Computed values

TiWO₅ in Pmc2₁, uniaxial strain ∥ [100]: -0.75% by DFT-PBEsol → calculated smallest valence-to-conduction band gap at the same k-point 0.963 eV
C₇H₅FO₂ in P2₁ by DD-r²SCANH → calculated band gap 4.70 eV